[r²SCAN] Ca3Si4 (Immm): stiffness matrix element C44 = 34.2 GPa, stiffness matrix element C55 = 36.6 GPa, stiffness matrix element C66 = 50.0 GPa
[r²SCAN] GaCuY2 (Fm-3m): theoretical VBM–CBM gap = 0.0 eV
[r2SCAN+rVV10] C2H3AgN4 (C2/c): electron mass 15° off the c-axis = 1.3 m₀, electron effective mass m_e* along the b direction = 2.2 m₀, CB effective mass m_e* at 15° from the a* direction = 2.4 m₀
[r²SCAN] NiTaB (Cmcm): tantalum electric field gradient (V_zz) = -5.57 ×10²¹ V/m², EFG asymmetry parameter η at the Ta site = 0.65, Ta NQCC (absolute value) = 427 MHz, highest NQR transition frequency for Ta = 87.5 MHz, nickel electric field gradient (V_zz) = 2.44 ×10²¹ V/m², EFG asymmetry parameter η at the Ni site = 0.10
[r2SCAN+rVV10] SnGa4Te7 (Pmn21): E_above_hull = 33 meV/atom, cohesive energy (E_coh) = 3.10 eV per atom, ρ_calc = 5.38 g/cm³, ΔH_f (incl. SOC) = -0.330 eV per atom
[r²SCAN] AcRePO (P4/nmm): average interband contribution to Im(ε) in the 800–2500 nm range = 6.9
[r²SCAN] In2Fe3Y12 (I4/mmm): average net Bader charge per Y atom = 1.08 e, average net Bader charge per Fe atom = -2.33 e, average net Bader charge per In atom = -2.45 e
[r2SCAN+U+rVV10] MnBr2Cl (Pnna): site-resolved magnetic moment (Mn) = 4.02 μB, site-resolved magnetic moment (Br) = -0.11 μB
[r²SCAN] IrPdTeO6 (P-31c): Pd 4d partial density of states at the Fermi level per eV per Pd atom = 0.24, Ir 5d partial density of states at the Fermi level per eV per Ir atom = 1.51, Te 5s partial density of states at the Fermi level per eV per Te atom = 0.012, Te 5p partial density of states at the Fermi level per eV per Te atom = 0.045, O 2p partial density of states at the Fermi level per eV per O atom = 0.19
[r²SCAN] Pt4TaMg3 (P4/mmm): stiffness matrix element C11 = 285 GPa, stiffness matrix element C12 = 71.2 GPa, stiffness matrix element C13 = 122 GPa, stiffness matrix element C33 = 202 GPa, stiffness matrix element C44 = 96.0 GPa, stiffness matrix element C66 = 59.4 GPa
[HSE06] Na2TiSi4O11 (I4/m): theoretical smallest direct band-gap energy E_g,dir = 4.47 eV, theoretical electronic band gap E_g with SOC included = 4.46 eV
[r2SCAN+U] PuAgTlBr6 (P-31c): modulus of the Pu atomic spin moment with SO coupling = 3.86 μB, net spin moment μ_S from a spin-orbit calculation = 3.86 μB per formula unit
[r2SCAN+U] Er2CoS2O14Te2 (P-1): average spin moment per Co atom including induced moments = 3 μB
[r²SCAN] Ir3RhY2 (R-3m): abs. cross section per particle volume (small sphere in water, 400–700 nm) = 11 μm²/μm³, abs. cross section per particle volume (small sphere in water, 700–1350 nm) = 2.9 μm²/μm³
[r2SCAN+rVV10] CdTl2K2Cl6 (C2/m): energy separation ΔE to the next valence band = 0.24 eV
[r2SCAN+U] CrZnFrF6 (Imma): francium electric field gradient (V_zz) = -2.26 ×10²¹ V/m², EFG asymmetry parameter η at the Fr site = 0.98, zinc electric field gradient (V_zz) = -3.67 ×10²¹ V/m², EFG asymmetry parameter η at the Zn site = 0.05, Zn NQCC (absolute value) = 10.8 MHz, highest NQR transition frequency for Zn = 3.25 MHz
[r2SCAN+U+rVV10] NH4FeCl3 (P1): theoretical smallest direct band-gap energy E_g,dir = 2.84 eV
[r2SCAN+rVV10] C8H17NO2 (P21): stiffness matrix element C11 = 45.9 GPa, stiffness matrix element C12 = 15.1 GPa, stiffness matrix element C13 = 6.7 GPa, stiffness matrix element C22 = 24.6 GPa, stiffness matrix element C23 = 6.2 GPa, stiffness matrix element C33 = 30.0 GPa
[r²SCAN] LuScO3 (P63cm): band-gap shift per unit pressure = -3.1 meV/GPa, theoretical ∂E_g/∂(ln V) = 0.52 eV, theoretical dE_g^dir/d ln V = 0.52 eV, inverse volume compressibility = 168 GPa
[r2SCAN+rVV10 shifted to the HSE06 gap] BaZrSe3 (Pnma): n (E ∥ a, λ = 589 nm) = 3.59, refractive index at 589 nm for light polarized along b = 3.50, refractive index at 589 nm for light polarized along c = 3.48
[r²SCAN] FeYbGe (C2/m): elastic shear modulus = 28.9 GPa, Young's modulus = 73.0 GPa, ν = 0.26, ρ_calc = 8.57 g/cm³, inverse volume compressibility = 48.7 GPa, A_U = 2.3
[r²SCAN] ZnPdRhHf (F-43m): CIELAB lightness L* = 67, a* (CIELAB colour) = 10, CIELAB b* = -4, CIELAB chroma C* = 11
[r²SCAN] Au6AgSr2Si (C2/m): density of states at the Fermi level with spin-orbit coupling = 0.39 per eV per atom
[r²SCAN] Hf2Be17 (P63/mmc): stiffness matrix element C11 = 346 GPa, stiffness matrix element C12 = 37.2 GPa, stiffness matrix element C13 = 16.3 GPa, stiffness matrix element C33 = 370 GPa, stiffness matrix element C44 = 153 GPa